First-principles data

ordered Ga0.75Al0.25P0.5As0.5 (Cmm2, No. 35) by r²SCAN => theoretical band gap 1.6 eV